Simulation summary

At the LDA level, LaAlGe [I4<sub>1</sub>md] shows a D(E) averaged from about 0.2 eV below to about 0.2 eV above E<sub>F</sub> of 0.177 states/eV per atom.
At the optB88-vdW level, HfSe [I4<sub>1</sub>md] shows a theoretical bandgap energy of 0.00 eV.